First-principles data

lithium gallium selenide (LiGaSe2) (space group I-42d), (110) slab, 10.4 Å film; HSE06@PBE; electron affinity: 3.32 eV